| compound | system | functional | remark | binding energy with an adjacent ruthenium vacancy, positive when binding is favorable [eV] | vacancy exchange barrier with a neighboring Ru vacancy [eV] |
|---|---|---|---|---|---|
| Re_Ru in a-Ru₇₂B₂₈ | mean over sites | PBEsol on r2SCAN geometries | not checked against measurements; a learned potential made the glass; sites were chosen for an easy hop of the host's atom | -0.06 | 0.82 |